Calculated properties

Task: estimate the HSE06 (partly with r²SCAN force constants) + T-matrix result for Ti on Si's site in 3C-SiC (F-43m) (neutral) (remark: not checked against measurements; from a small supercell, whose images affect the defect strongly).
Answer: frequency of resonant phonon scattering 6.6 THz